ordered Hg0.5Cd0.5Te (R3m) by r2SCAN+rVV10 -> compression modulus 43 GPa
Li15CuNi4(PO4)8 (P1) by r2SCAN+U -> ΔH_f -2.4 eV/atom